First-principles data

a single W adatom on bare α-Al2O3(0001) by transition-state theory on HSE06//r2SCAN+rVV10 with r2SCAN+rVV10's prefactor (remark: the same calculation in r2SCAN+rVV10 missed its lab check on barriers; assumes that the spin changes freely along the path) → rate per path of hopping in the easiest direction (25 °C) 0.33 s⁻¹, rate per path of hopping in the easiest direction (100 °C) 150 s⁻¹, rate per path of hopping in the easiest direction (250 °C) 160000 s⁻¹, rate per path of hopping in the easiest direction (400 °C) 7.5e+06 s⁻¹
isolated Rh adatom on Mo(110) with a 0.5 ML (2×1) overlayer of O occupying threefold hollow sites by transition-state theory on r2SCAN+rVV10 (remark: this method missed its lab check on barriers; the adatom is metastable, as it's lower once it enters or rearranges the surface) → rate per path of hopping in the easiest direction (25 °C) 0.0025 s⁻¹, rate per path of hopping in the easiest direction (100 °C) 2.6 s⁻¹, rate per path of hopping in the easiest direction (250 °C) 7300 s⁻¹, rate per path of hopping in the easiest direction (400 °C) 590000 s⁻¹
single Mo adatom on the W(110) surface whose outermost layer is one-quarter In by transition-state theory on PBEsol with r2SCAN+rVV10's prefactor (remark: not checked against measurements; the added element's arrangement is assumed) → rate per path of hopping in the easiest direction (25 °C) 1.1e-25 s⁻¹, rate per path of hopping in the easiest direction (100 °C) 4.8e-18 s⁻¹, rate per path of hopping in the easiest direction (250 °C) 2.5e-09 s⁻¹, rate per path of hopping in the easiest direction (400 °C) 0.00017 s⁻¹
a single Mo adatom on Ru(0001) under 1.5% of biaxial compression by transition-state theory on RPBE with r2SCAN+rVV10's prefactor (remark: not checked against measurements) → rate per path of hopping in the easiest direction (25 °C) 1800 s⁻¹, rate per path of hopping in the easiest direction (100 °C) 130000 s⁻¹, rate per path of hopping in the easiest direction (250 °C) 1.7e+07 s⁻¹, rate per path of hopping in the easiest direction (400 °C) 2.5e+08 s⁻¹